First-principles data

H interstitial near the interface of SiO2 on both c-plane faces of 4H-SiC (model no. 3), 2.3 Å into the 4H-SiC from interface 2, the C face, (000-1), of 4H-SiC against SiO2, bonded to 1 C at charge +1, bonded to 3 Si at charge -1 by HISS (remark: one site in one model; its depth differs with its charge; the same calculation in HSE06 missed its lab check) → effective electron correlation energy, U_eff, of the defect in charge state 0 -1.13 eV